CuW5 in #123 by r2SCAN+rVV10 -> formation energy per atom 0.22 eV per atom
Co3MoSi5 in #119 by AM05 -> formation energy per atom -0.50 eV per atom
Cu2Ag2Co3 in #12 by MACE-MPA-0 (machine-learned potential) -> formation energy per atom 0.20 eV per atom
VHfO4 in #113 by DFT (r2SCAN) -> formation energy per atom -3.21 eV per atom
ordered InZrSe1.5S1.5 in #6 by DFT (r2SCAN) -> formation energy per atom -1.07 eV per atom
ordered PbSe0.8Te0.2 in #139 by DFT-PBEsol -> formation energy per atom -0.49 eV per atom
Hf4B2GeZn in #187 by r2SCAN+SOC -> formation energy per atom -0.46 eV per atom
ZrTaCSn in #156, P3m1 order with 33% unlike pairs by BLYP (remark: doubtful: it includes the strain energy of another functional's geometry) -> formation energy per atom -0.50 eV per atom